reaction Ru(EtCp)(dmpd)* + O* → Ru(cyclo[C(CH2CH3)CCHCHCH])(dmpd)* + OH* on Ru(10-15), dmpd: 2,4-dimethylpentadienyl / rev-vdW-DF2 (remark: this method missed its lab check; the barrier may be far too high, as the path may not begin at the reactant's lowest pose) / E_act vs. separately adsorbed reactants 1.52 eV
the reaction N(CH3)2* + CH3OH* → HN(CH3)2* + CH3O* on Mo(321) / rev-vdW-DF2 (remark: this method missed its lab check) / E_act vs. separately adsorbed reactants 0.52 eV